DFT results

orthorhombic Ta3MnRu4(001) (space group Pmmm) (Ta-terminated, with Ru beneath) was studied in r²SCAN, where its work function equals 4.49 eV.